Simulation summary

the aqueous cleavage of the Si-O bond of Si(OH)2F-OSi(OH)3 (a cluster model of SiO2) by water (helped by HF) (3 further explicit waters, etchant at 1 mol/L, associative path) was studied in ωB97M-V/SMD//B3LYP-D4 (remark: this method missed its lab check), where its Gibbs free energy of the reactant complex relative to the separated reactants at 25 °C equals 15.1 kJ/mol, its ΔG‡(TS1) vs. separated reactants (Si–O formation + H transfer, 25 °C) equals 60.1 kJ/mol, its G(first intermediate, adduct) − G(separated reactants) at 25 °C equals 44.9 kJ/mol, its ΔG of TS2 vs. separated reactants (H transfer, 25 °C) equals 58.5 kJ/mol, its ΔG(IM2) relative to isolated reactants (adduct, T = 25 °C) equals 52.9 kJ/mol and its Gibbs free energy change from the isolated reactants to transition state 3 (silicon–oxygen bond scission) at 25 °C equals 58.4 kJ/mol.

Within r²SCAN-D4/SMD//B3LYP-D4, aqueous silicon–silicon bond oxidation in the SiF3–SiH(SiH3)2 cluster model of Si with peracetic acid as the oxidizer (1 M etchant, +3 explicit H2O, multi-step oxidation) (remark: this method missed its lab check) is found to have a Gibbs free energy of the reactant complex relative to the separated reactants at 25 °C of 24.9 kJ/mol, a ΔG‡(TS1) vs. separated reactants (Si–O formation + H transfer, 25 °C) of 23.3 kJ/mol, a ΔG(INT) vs. separated reactants (adduct, 25 °C) of 7.1 kJ/mol, a TS2 Gibbs energy relative to the reactant asymptote, 2 Si-O bonds forming, Si-Si breaking and O-O breaking, 25 °C of 5.5 kJ/mol and a ΔG of the product complex vs. separated reactants (25 °C) of -499.1 kJ/mol.

H3O⁺-mediated Al–N bond hydrolysis in Al(OH)2(H2O)–NH2 (AlN cluster model) in aqueous solution (3 additional explicit water molecules, 1 M etchant, hydrolysis) was studied in ωB97M-V/C-PCM//B3LYP-D4 (remark: this method missed its lab check; includes the metal's uptake of water; the metal may hold too few waters), where its Gibbs free energy of the reactant complex relative to the separated reactants at 25 °C equals -15.5 kJ/mol, its Gibbs energy of the transition state relative to the separated reactants (Al-N breaking and H transfer, 25 °C) equals 22.3 kJ/mol and its ΔG of the product complex vs. separated reactants (25 °C) equals -43.7 kJ/mol.

the aqueous cleavage of the Ti-N bond of Ti(OH)3-NHTi(OH)3 (a cluster model of the oxidised surface of a nitride of Ti) by NH2OH (by its O) (with 3 extra explicit water molecules and 1 M etchant, route where the new group first attaches to the metal) was studied in ωB97M-V/SMD//B3LYP-D4 (remark: this method missed its lab check; includes the metal's uptake of water; the metal may hold too few waters; forms with a further bridge, which can be much lower, were left out), where its Gibbs free energy of the reactant complex relative to the separated reactants at 25 °C equals -26.1 kJ/mol, its ΔG‡(TS1) vs. separated reactants (Ti–O formation + H transfer, 25 °C) equals -16.8 kJ/mol and its Gibbs free energy of the intermediate (bond intact, new non-water ligand on the metal) relative to the separated reactants at 25 °C equals -36.9 kJ/mol.

Within LC-ωPBE-D3(BJ)/SMD//B3LYP-D4, Si–Si bond cleavage by water in the Si cluster model SiH(SiH3)2-SiH3 in the aqueous phase (model with 4 extra explicit waters, reacting directly in pure water without forming an adduct) (remark: this method missed its lab check) is found to have a Gibbs free energy of the reactant complex relative to the separated reactants at 25 °C of 24.4 kJ/mol, a free-energy level of the transition state relative to the separated reactants, Si-O bond making with Si-Si scission and H transfer, 25 °C of 158.9 kJ/mol and a ΔG of the product complex vs. separated reactants (25 °C) of -20.9 kJ/mol.

the aqueous cleavage of the Si-O bond of Si(OSiH3)F2-OSiH3 (a cluster model of SiO2) by acid hydrolysis with H3O⁺ (4 further explicit waters, etchant at 1 mol/L, associative path) was studied in ωB97M-V/SMD//B3LYP-D4 (remark: this method missed its lab check; probably too high, as the hydronium must stay beside the bond), where its Gibbs free energy of the reactant complex relative to the separated reactants at 25 °C equals 29.9 kJ/mol, its Gibbs free energy of the first transition state (Si-O bond formation) relative to the separated reactants at 25 °C equals 61.7 kJ/mol, its G(first intermediate, adduct) − G(separated reactants) at 25 °C equals 52.4 kJ/mol, its G(TS2, 2 H transfers) − G(separated reactants) at 25 °C equals 65.1 kJ/mol, its ΔG(IM2) relative to isolated reactants (adduct, T = 25 °C) equals 56.7 kJ/mol and its Gibbs free energy change from the isolated reactants to transition state 3 (silicon–oxygen bond scission) at 25 °C equals 62.9 kJ/mol.

Within ωB97M-V/C-PCM//B3LYP-D4, the aqueous Zr(OH)3-OZr(OH)3 + OH⁻ reaction (Zr–O cleavage, ZrO2 cluster model) (4 additional explicit water molecules, 1 M etchant, hydrolysis) (remark: this method missed its lab check; includes the metal's uptake of water; the metal may hold too few waters; forms with a further bridge, which can be much lower, were left out) is found to have a Gibbs free energy of the reactant complex relative to the separated reactants at 25 °C of -173.9 kJ/mol, a transition-state Gibbs energy with respect to the separated reactants (Zr–O scission, 25 °C) of -130.1 kJ/mol and a ΔG of the product complex vs. separated reactants (25 °C) of -160.3 kJ/mol.

the cleavage of the Si–Si bond in the Si cluster model Si(SiH3)F2-SiH3 by aqueous OH⁻ (no additional explicit waters, 1 M etchant, associative pathway) was studied in DLPNO-CCSD(T)/CBS//B3LYP-D4 plus ωB97M-V/SMD solvation (remark: this method missed its lab check; with so few waters the separated reactants lie too high, so the etchant seems too reactive), where its Gibbs free energy of the reactant complex relative to the separated reactants at 25 °C equals 18.5 kJ/mol, its G(first intermediate, adduct) − G(separated reactants) at 25 °C equals -101.3 kJ/mol, its Gibbs free energy ΔG at 25 °C of the second transition state, in which the Si–Si bond breaks, referenced to infinitely separated reactants equals -68.9 kJ/mol, its ΔG(IM2) relative to isolated reactants (bond cleaved, new group on central atom, T = 25 °C) equals -82.5 kJ/mol and its ΔG of the product complex vs. separated reactants (25 °C) equals -183.9 kJ/mol.

Within ωB97M-V/C-PCM//B3LYP-D4, the aqueous Si(SiH3)3–F + H2O reaction (Si–F cleavage, cluster model of Si following a halogen etch) (associative reaction in pure water with 2 more waters included explicitly) (remark: this method missed its lab check) is found to have a Gibbs free energy of the reactant complex relative to the separated reactants at 25 °C of 20.0 kJ/mol, a Gibbs free energy of the first transition state (Si-O bond formation) relative to the separated reactants at 25 °C of 72.6 kJ/mol, a G(first intermediate, adduct) − G(separated reactants) at 25 °C of 68.5 kJ/mol, a ΔG(IM2) relative to isolated reactants (adduct, T = 25 °C) of 87.8 kJ/mol, a Gibbs free energy of the third transition state (Si–F cleavage with 2 H transfers) relative to the separated reactants at 25 °C of 90.6 kJ/mol and a ΔG of the product complex vs. separated reactants (25 °C) of 32.4 kJ/mol.

the aqueous Ge(SiH3)(OH)2-SiH3 + OH⁻ reaction (Ge–Si cleavage, SiGe cluster model) (4 extra explicit H2O, [etchant] = 1 M, associative pathway) was studied in LC-ωPBE-D3(BJ)/SMD//B3LYP-D4 (remark: this method missed its lab check), where its Gibbs free energy of the reactant complex relative to the separated reactants at 25 °C equals 2.4 kJ/mol, its ΔG‡(TS1) vs. separated reactants (Ge–O formation + H transfer, 25 °C) equals 31.9 kJ/mol, its G(first intermediate, adduct) − G(separated reactants) at 25 °C equals 22.8 kJ/mol, its Gibbs free energy change ΔG on going from the separated reactants to the second TS (Ge–Si scission) at 25 °C equals 88.7 kJ/mol, its ΔG(IM2) relative to isolated reactants (bond cleaved, new group on central atom, T = 25 °C) equals 78.5 kJ/mol and its free energy of the H-transfer transition state TS3 relative to the isolated reactants at 25 °C equals 82.8 kJ/mol.

Within r²SCAN-D4/SMD//B3LYP-D4, Si-N bond breaking by H2O (aqueous, Si3N4 cluster model SiF3-NHSiH3) (associative reaction in pure water with 4 more waters included explicitly) (remark: this method missed its lab check) is found to have a Gibbs free energy of the reactant complex relative to the separated reactants at 25 °C of 19.5 kJ/mol, a G(first intermediate, adduct) − G(separated reactants) at 25 °C of 1.0 kJ/mol, a ΔG(IM2) relative to isolated reactants (adduct, T = 25 °C) of -2.9 kJ/mol, a free energy of the H-transfer transition state TS3 relative to the isolated reactants at 25 °C of -3.0 kJ/mol, a Gibbs free energy change for forming the third intermediate (adduct) from the isolated reactants at 25 °C of -16.1 kJ/mol and a ΔG of the product complex vs. separated reactants (25 °C) of -48.9 kJ/mol.

Mo-O cleavage by aqueous acetic acid in a MoO2(OH)-OMoO2OH cluster representing MoO3 (with 3 extra explicit water molecules and 1 M etchant, route where the new group first attaches to the metal) was studied in PBE0-D3(BJ)/SMD//B3LYP-D4 (remark: this method missed its lab check; includes the metal's uptake of water; the metal may hold too few waters; forms with a further bridge, which can be much lower, were left out), where its Gibbs free energy of the reactant complex relative to the separated reactants at 25 °C equals 0.2 kJ/mol, its G(TS2) − ΣG(isolated reactants) for the Mo–O bond-forming step at 25 °C equals 31.8 kJ/mol and its free energy of intermediate 2, with the bond unbroken and a new non-aqua ligand on the metal centre, relative to the isolated reactants at 25 °C equals 12.6 kJ/mol.

the aqueous cleavage of the Ge-Si bond of Ge(OH)F2-SiH3 (a cluster model of SiGe) by F⁻ (3 further explicit waters, etchant at 1 mol/L, associative path) was studied in DLPNO-CCSD(T)/CBS//B3LYP-D4 plus ωB97M-V/SMD solvation (remark: this method missed its lab check), where its Gibbs free energy of the reactant complex relative to the separated reactants at 25 °C equals 24.7 kJ/mol, its ΔG(INT) vs. separated reactants (adduct, 25 °C) equals 7.8 kJ/mol, its Gibbs energy of the second transition state relative to the separated reactants (Ge-O forms, Ge-Si breaks and H transfer, 25 °C) equals 176.5 kJ/mol and its ΔG of the product complex vs. separated reactants (25 °C) equals -16.7 kJ/mol.

Within PBE0-D3(BJ)/SMD//B3LYP-D4, the aqueous cleavage of the Sn-O bond of Sn(OH)3-OGa(OH)2(H2O) (a cluster model of an oxide of In, Ga, Zn or Sn, such as IGZO or ITO) by acid hydrolysis with H3O⁺ (3 further explicit waters, etchant at 1 mol/L, hydrolysis) (remark: this method missed its lab check; includes the metal's uptake of water; the metal may hold too few waters; forms with a further bridge, which can be much lower, were left out) is found to have a Gibbs free energy of the reactant complex relative to the separated reactants at 25 °C of -63.5 kJ/mol and a transition-state Gibbs energy with respect to the separated reactants (Sn–O scission, 25 °C) of -18.8 kJ/mol.

Within ωB97M-V/C-PCM//B3LYP-D4, aqueous-phase scission of the gallium–nitrogen bond in Ga(OH)F(H2O)-NHGa(OH)2(H2O) (a molecular model for GaN) by the F⁻ ion (with 3 extra explicit water molecules and 1 M etchant, route where the new group first attaches to the metal) (remark: this method missed its lab check; includes the metal's uptake of water; the metal may hold too few waters; forms with a further bridge, which can be much lower, were left out) is found to have a Gibbs free energy of the reactant complex relative to the separated reactants at 25 °C of 0.2 kJ/mol, a Gibbs free energy of the first transition state (Ga-F bond formation) relative to the separated reactants at 25 °C of 12.8 kJ/mol, a Gibbs free energy of the intermediate (bond intact, new non-water ligand on the metal) relative to the separated reactants at 25 °C of -21.8 kJ/mol, a Gibbs free energy change ΔG on going from the separated reactants to the second TS (Ga–N scission) at 25 °C of 18.0 kJ/mol and a ΔG of the product complex vs. separated reactants (25 °C) of -40.1 kJ/mol.

the cleavage of the Si–O bond by H3PO4 in water for the Si(OH)2F-OSiH3 cluster model of SiO2 (6 extra explicit H2O, [etchant] = 1 M, associative pathway) was studied in ωB97M-V/SMD//B3LYP-D4 (remark: this method missed its lab check), where its Gibbs free energy of the reactant complex relative to the separated reactants at 25 °C equals 25.8 kJ/mol, its Gibbs free energy of the first transition state (Si-O bond formation) relative to the separated reactants at 25 °C equals 43.1 kJ/mol, its G(first intermediate, adduct) − G(separated reactants) at 25 °C equals 34.3 kJ/mol, its ΔG of TS2 vs. separated reactants (H transfer, 25 °C) equals 57.4 kJ/mol, its ΔG(IM2) relative to isolated reactants (adduct, T = 25 °C) equals 53.9 kJ/mol and its Gibbs free energy change from the isolated reactants to transition state 3 (silicon–oxygen bond scission) at 25 °C equals 63.0 kJ/mol.